Calculated properties

r2SCAN+rVV10 predicts that Nb₂O₅(100) [C2/c] on top of 1L WS₂ (remark: it rests on a soft mode; an idealized interface; this method failed its lab check) has a relaxed-ion interfacial 1/C of 8.5 m²/F and an additional equivalent oxide thickness (EOT) including ionic relaxation of 2.9 angstrom. r2SCAN+rVV10 gives ZrO₂(111) [Fm3̄m] on top of 1L HfS₂ (remark: it rests on a soft mode; an idealized interface; this method failed its lab check) a relaxed-ion interfacial 1/C of 5.1 m²/F and an additional equivalent oxide thickness (EOT) including ionic relaxation of 1.8 angstrom.